DFT results

ordered Ge0.125Si0.875C (space group R3m, no. 160) | DFT-r2SCAN | a 3.097 Å | cell parameter along the c axis 60.82 Å